Calculated properties

Al2NiTeO6 [C2/c] by r²SCAN+U → splitting between the top valence band and the next same-spin band 0.00 eV
KSbS2 [P2/c] by r²SCAN+rVV10 → band center ε_3p − E_VBM of occupied S states -1.94 eV
K4Ru(NO2)6 [R-3] by r²SCAN shifted to the HSE06 gap → ordinary index n_o at 589 nm (E ⊥ c) 1.80, refractive index n in the crystallographic c direction at λ = 589 nm 1.79
C24H30N8O6S2 [P-1] by r2SCAN → r2SCAN band gap without spin-orbit coupling 1.72 eV
ordered Sr0.75Ca0.25TiO3 [C2] by r2SCAN → modulus of hydrostatic compression 165 GPa
SnNi6Sc12 [Im-3] by r2SCAN → mean atoms-in-molecules (AIM) basin volume for Sc 14.1 Å³, mean atoms-in-molecules (AIM) basin volume for Ni 24.5 Å³, mean atoms-in-molecules (AIM) basin volume for Sn 42.2 Å³
In6Au12Ca [R-3] by r2SCAN → resistivity–mean free path product along the worst axis 19.2 ×10⁻¹⁶ Ω m²
SnZnRu [I4/mmm] by r2SCAN → Ru 4d PDOS at E_F (states/eV/Ru atom) 1.21, Zn 3d PDOS at E_F (states/eV/Zn atom) 0.012, Sn 5s PDOS at E_F (states/eV/Sn atom) 0.055, Sn 5p PDOS at E_F (states/eV/Sn atom) 0.25
Sc6BiSe4 [Cmcm] by r2SCAN → N(E_F) with SOC 0.71 per eV per atom
Ga6PtSr [P4/mmm] by r2SCAN → Re ε_r at 633 nm wavelength -5.1, ε_2 at 633 nm 19
ThCu2K2S4 [C2/m] by r2SCAN → mean atoms-in-molecules (AIM) charge on K 0.82 e, mean atoms-in-molecules (AIM) charge on Cu 0.44 e, mean atoms-in-molecules (AIM) charge on Th 2.29 e, mean atoms-in-molecules (AIM) charge on S -1.20 e
Ag2RhLa [I4/mmm] by r2SCAN → unscreened Drude ħω_p 3.75 eV, energy of the lowest plasmon mode 10.72 eV, interband absorption onset energy 0.42 eV, fraction of incident sunlight absorbed by an opaque specimen 51 %, visible light transmission (VLT) through a 10 nm film 19 %, spectral width of the indefinite-permittivity range 0.00 eV
ordered Mg2In1.5Ga1.5 [I-43d] by r2SCAN → minimum magnesium–gallium bond distance d_min 2.79 angstrom, minimum indium–gallium bond distance d_min 2.93 angstrom
CrMoSiO6 [P42nm] by r²SCAN+U → theoretical band-gap energy 1.41 eV
La4Al13 [C2/m] by r2SCAN → resistivity–mean free path product along the worst axis 47.5 ×10⁻¹⁶ Ω m²
Sn4Co2La3 [C2/m] by r2SCAN → net magnetic moment μ 0.00 μB per atom